With harmonic transition-state theory on RPBE//rev-vdW-DF2, we obtain for the reaction Rh(acac)(cod)* → Rh(cod)* + acac* on Rh(211) precovered with 5.6 Al per nm² (1.78 nm² cell, acac: acetylacetonate, cod: 1,5-cyclooctadiene) (remark: no saddle was found on the path; may be too fast, as any rise to the separated fragments isn't counted) a log10 of the reaction probability per gas-surface collision at 300 °C of -3.0.

With LAK on r2SCAN geometries, we obtain for N-site-doped GaN (P63mc, [As]/([As]+[N]) = 6.25%, N_As = 2.7×10²¹ cm⁻³) (periodic dopants in the neutral charge state, lattice vectors of the r2SCAN-relaxed undoped host, spin-orbit effects omitted) (remark: not checked against measurements) a doping-induced conduction band edge shift (aligned at the host cores) of 0.031 eV, a band-unfolding weight of the CBM state of 86 % and a proportion of the CBM wavefunction residing on As of 0.9 %.

Calculations on an O atom (neighbours Zn at 1.93 Å (which has 4 O), Zn at 1.94 Å (4 O), Zn at 1.94 Å (4 O), In at 2.26 Å (6 O)) in amorphous In-Zn oxide (In:Zn = 1:3) (defect-free, quenched sample 5, 1 eV broadening, energy scale calibrated to ZnO's measured peak) with r2SCAN with a full core hole (remark: not checked against measurements; a learned potential made the glass) yield an oxygen K-edge photoabsorption cross section at peak 1 of 3 of 0.88 Mb, an O K-edge absorption cross section at the 2nd of 3 peaks of 0.93 Mb and an O K-edge XANES intensity at the top of peak 3 of 3 (as a cross section) of 0.55 Mb.

Calculations on Si_Te in sphalerite zinc telluride (net charge -2 e) with HSE06 (remark: its small supercell probably lowers the symmetry) yield a separation between the silicon atom and each of its 4 nearest zinc atoms of 2.34 Å and a spring constant along the Si–Zn axis for each of the 4 nearest Zn atoms of 7.2 eV/Å².